DFT results

## InGaZnO4 (amorphous, quench rate = 3 K/ps), O atom (bonded to 3 In and 1 Zn; 3.32 Å from the defect) at an O vacancy (charge 0; the missing O was bonded to 2 In and 1 Zn; nearest metals In at 1.8 Å, In at 1.9 Å, Zn at 2.0 Å, Ga at 3.0 Å and Zn at 3.4 Å)
DFT (r2SCAN) results
remark: such values missed their lab check; a learned potential made the glass
¹⁷O quadrupole coupling constant (C_Q): -2.67 MHz
EFG asymmetry parameter η: 0.32